Simulation summary

At the r2SCAN+rVV10 level, NaH₆TeO₆F in R3, #146 shows an effective valence band density of states (300 K) of 3.2e+21 cm^-3 and a splitting of the top two valence bands of 0.02 eV.